Calculated properties

A sheet of HfSnSeS3 (+1.6% uniaxial strain in its plane, at right angles to a shortest lattice vector) was studied in revPBE, where its effective mass of electrons equals 0.36 m_0.
PbGe2Te3 [No. 71] was studied in DFT (PBEsol), where its effective mass of electrons equals 0.11 m_0.
BeSrF4 [No. 59] was studied in DFT-LDA, where its effective mass of electrons equals 0.56 m_0.
NaLiTaNbO6 [No. 146] was studied in GLLB-SC, where its effective mass of electrons equals 1.69 m_0.
PbGeSi4N8 [No. 6] was studied in DFT (PBE), where its effective mass of electrons equals 0.54 m_0.
GeSn3Si2N8 [C2] (+1.5% biaxial strain in the (001) plane, other dimensions held) was studied in DFT (PBEsol), where its effective mass of electrons equals 0.19 m_0.
YGa3Al2N6 [No. 8] was studied in rev-vdW-DF2, where its effective mass of electrons equals 0.21 m_0.
Within DFT (PBEsol), Li6O2ClBr [P4/mmm] (+2% biaxial strain in the (001) plane, other dimensions held) (remark: doubtful) is found to have an effective mass of electrons of 0.43 m_0.